Simulation summary

Crystal, Symmetry, Functional, Result
monoclinic copper indium bromide Cu2InBr8, "C2/m, monoclinic", r2SCAN+rVV10, magnetic moment on the copper atom 0.27 Bohr magnetons
orthorhombic KNaGeO3, "Pna21, orthorhombic", r2SCAN meta-GGA, mean Bader charge on potassium atoms 0.85 e; mean Bader charge on sodium atoms 0.88 e; mean Bader charge on germanium atoms 2.39 e; mean Bader charge on oxygen atoms -1.37 e
monoclinic sodium iron chloride NaFe2Cl8, "C2/m, monoclinic", r2SCAN+U+rVV10 shifted to the HSE06 gap, real part of the refractive index at 589 nm with the electric field 22° off the a axis 1.57; refractive index n along [010] at λ = 589 nm 1.78; refractive index at 11° from [001] at a wavelength of 589 nm 2.10
orthorhombic intermetallic Gd2Ir2Cu, "Immm, orthorhombic", r2SCAN meta-GGA, wavelength at the reflectance minimum 460 nm; reflectivity at the bottom of the spectral dip 47 %
tetragonal lead hafnium titanium oxide Pb2HfTiO6, "I4mm, tetragonal", r2SCAN shifted to the HSE06 gap + SOC, ordinary refractive index at 589 nm 2.53; c-axis refractive index at 589 nm 2.51
orthorhombic strontium cadmium oxide SrCd3O4, "Cmmm, orthorhombic", HSE06 hybrid DFT, computed band gap 1.4 eV
Y4NiGe8, Pmm2, r2SCAN meta-GGA, L* 76; redness (a*) 1; b* (CIELAB color) 2; C*ab 2
CmZnAsO, P4/nmm, r2SCAN meta-GGA, magnitude of the Cm spin magnetic moment with spin-orbit coupling 6.17 Bohr magnetons
orthorhombic C3H5CdNO2S, "P212121, orthorhombic", r2SCAN+rVV10, modulus of rigidity 18.7 GPa; Young's modulus 48.0 GPa; Poisson ratio (ν) 0.28; D_calc 3.07 g/cc; K 35.4 GPa; universal anisotropy index (5G_V/GR + KV/KR − 6) 0.39
monoclinic barium strontium fluoride BaSr2F7, "C2/m, monoclinic", r2SCAN shifted to the HSE06 gap, zero-frequency electronic refractive index 1.63; high-frequency dielectric constant ε∞ 2.66; refractive index n (λ = 589 nm) 1.80; birefringence Δn at long wavelengths 0.476; birefringence value (Δn) at λ = 589 nm 0.872; photon energy hν at the 1 per micron onset of direct absorption 2.82 eV
rhombohedral intermetallic Sc2Au4ZnAl, "R-3m, rhombohedral", r2SCAN meta-GGA, interband ε2 at 3 eV 10; interband ε2 at 5 eV 9.1
cubic cesium potassium cadmium fluoride Cs2KCdF6, "Fm-3m, cubic", r2SCAN meta-GGA, computed band gap 0.0 eV